Calculated properties

[B3LYP-D4/C-PCM] intermediate minimum on the reaction profile for Si–O scission by HF2⁻ in the water-solvated SiO2 model cluster Si(OH)3-OSi(OH)3, 1 further explicit water, etchant at 1 mol/L, associative path; at this point: adduct: Si-O distance (bond to the leaving group) = 1.665 Å, Si-F distance (new bond) = 1.762 Å, angle between the new bond and the bond to the leaving group = 91 degrees
[harmonic transition-state theory on rev-vdW-DF2] the reaction MoOCl4* → MoCl4* + O* on Mo(321) precovered with 10.8 O per nm², 1.11 nm² cell (remark: this method missed its lab check on clean surfaces' barriers; the layer rearranges into a higher form than its reference, and a lower one may exist; it may split as it lands; the barrier may be far too high, as the top wasn't joined to the reactant; no saddle, as the path falls straight to the products; may be too fast, as any rise to the separated fragments isn't counted): log10 of the forward rate constant in s⁻¹ (200 °C) = 6.3, log10 of the forward rate constant in s⁻¹ (300 °C) = 7.4, log10 of the forward rate constant in s⁻¹ (400 °C) = 8.2
[r²SCAN+rVV10] P42/nmc tetragonal HfO2, Be on 9.38% of cation sites, compensating O vacancies on 4.69% of O sites, stress-free, one quasi-random Hf29Be3O61 cell (remark: the tetragonal cell is distorted, and is tetragonal only on average): density = 9.741 g/cm³, effective polar phonon frequency = 251 cm-1
[HSE06] Nb_Mo–H_ad defect pair in a free-standing trigonal-prismatic (2H) MoTe2 monolayer (remark: the same atoms are lower as another defect; may be a broken-symmetry spin state; such sites, shapes and spins missed their lab check): net spin moment (charge -1) = 1 μB
[transition-state theory on r²SCAN+rVV10] OH-terminated amorphous SiO2 (4.1 OH/nm²), reaction OH* + MeSO3H → O3SMe* + H2O (surface group's replacement), 1.45 nm² cell (remark: not checked against measurements; one patch of a glass that a learned potential made): log10 of the rate of crossing the barrier in s⁻¹ (from the gas at 1 Torr, per free site, 200 °C) = 1.5, log10 of the rate of crossing the barrier in s⁻¹ (from the gas at 1 Torr, per free site, 300 °C) = 1.0, log10 of the rate of crossing the barrier in s⁻¹ (from the gas at 1 Torr, per free site, 400 °C) = 0.7, log10 of the rate constant of crossing the barrier in s⁻¹ (from the adsorbed state, 100 °C) = 0.1, log10 of the rate constant of crossing the barrier in s⁻¹ (from the adsorbed state, 200 °C) = 2.4, log10 of the rate constant of crossing the barrier in s⁻¹ (from the adsorbed state, 300 °C) = 3.9
[LAK on r²SCAN geometries] heavily doped InP (F-43m) with 3.12% substitution of P by Ge ([Ge] = 6.1×10²⁰ cm⁻³), periodic array of neutral dopants, at the undoped r2SCAN+rVV10 lattice, no spin-orbit coupling (remark: not checked against measurements): Fermi level below the valence band edge = 0.131 eV, Fermi level below the conduction band edge = 1.604 eV
[ωB97M-V//ωB97X-D3(BJ)] CrCl3⁺ + O + 2e⁻ channel in electron ionization of gaseous CrOCl3 (remark: not checked against measurements; unsure, as CCSD(T) disagrees): thermochemical threshold energy at 0 K = 13.99 eV
[rev-vdW-DF2] NH2N* dissociation to NHN* + H* at the (211) surface of rhodium (remark: not checked against measurements): reaction energy (each species adsorbed separately) = -0.55 eV
[r²SCAN on r²SCAN+rVV10 geometries] (111)-oriented CoSi2 with a bare surface ending in the atomic planes Si, Co, Si, Hf atom (bonded to 4 N, and to 3 Co of the surface) of intact adsorbed Hf(NEtMe)4, coverage 0.91 per nm²: Bader charge of Hf (ground state) = 2.16 e, Bader charge of Hf (with the core hole, counting its charge) = 1.85 e, adsorbate's gain of Bader electrons with the core hole (which overstates the charge transfer) = 1.08
[HSE06 on r²SCAN geometries] a-InGaZnO4 model prepared by cooling at 3 K/ps, O atom (bonded to 2 Ga and 2 Zn; 2.41 Å from the defect) at interstitial H (charge -1; as H on metal; nearest metals Ga at 1.6 Å, Zn at 2.0 Å, Zn at 2.4 Å, Ga at 3.1 Å and Zn at 3.1 Å) (remark: such values missed their lab check; a learned potential made the glass; usually not the lowest form at this charge): quadrupole coupling C_Q of ¹⁷O = 5.15 MHz
[r²SCAN+rVV10] tetragonal (P42/nmc) HfO2 with Ce on 6.25% of the cation sites, with the dopants filling adjacent cation planes in turn, normal to the polar phase's c axis, stress-free, Hf30Ce2O64 cell (remark: not checked against measurements): mean optical permittivity = 4.92
[ωB97M-V//ωB97X-D3(BJ)] bond cleavage in gaseous CF2ClBr⁻ yielding CFClBr⁻ and a neutral F atom (remark: not checked against measurements): dissociation energy at 0 K = 3.73 eV